Calculated properties

Within rev-vdW-DF2, the cyclo-CH(CH₃)CH₂CH₂CH₂CH₂CH₂ adsorption structure on Mo(110) is found to have a ΔZPVE on adsorption of -0.08 eV, a Bader charge on the adsorbate (net) of -0.07 e, a ΔΦ_ads at an area of 1.12 nm² per adsorbate of -0.76 eV and a harmonic ν_max of the adsorbate of 2987 cm⁻¹.